Q: What does BLYP give for L12 Ni3Fe [Pm-3m] (remark: doubtful)?
A: The mean Fermi velocity is 3.004 10⁵ m/s.

Task: estimate the HSE12 result for cubic IrPd3 [Pm-3m] (remark: doubtful).
Answer: mean Fermi velocity 6.634 10⁵ m/s

Task: estimate the DFT-PBEsol result for rhombohedral Bi2PS [R-3m] (in the unit cell of Bi2AsS).
Answer: mean Fermi velocity 8.261 10⁵ m/s

Task: estimate the WC result for L12 Pt3Ag (uniaxial strain ∥ [111]: +0.75%).
Answer: mean Fermi velocity 4.169 10⁵ m/s